Calculated properties

compound  symmetry  method  net magnetic moment μ [μB/atom]
gamma-MnS  -  r2SCAN meta-GGA  0.00
TaNb2Re  Fm-3m, cubic  r2SCAN meta-GGA  0.00
Y4InTe3  Cmmm, orthorhombic  r2SCAN+rVV10  0.00
Ag3TaS4  I-42m  r2SCAN+rVV10  0.00
AgMg2AlS4  Pmn21, orthorhombic  HSE06+D3  0.00
SnTaO3N  Amm2, orthorhombic  r2SCAN meta-GGA  0.00
YCuF4  P4/nbm, tetragonal  r2SCAN meta-GGA  0.00
Re2Al  I4/mmm, tetragonal  r2SCAN meta-GGA  0.00